Simulation summary

amorphous Si49B36Ti15 oxide; r²SCAN (remark: a learned potential made the glass); static k value: 4.631